formula; symmetry; theory; work function [eV]
AgSn2Se3 (20-1) surface; C2/m; r2SCAN+rVV10; 4.68